DFT results

We ran DFT-PBEsol on AlGaNP (P1) (+1.5% uniaxial strain along [100]) and found that its energy relative to the unstrained cell is 1.081 meV/atom and its uniaxial stress, positive in tension is 1.745 GPa.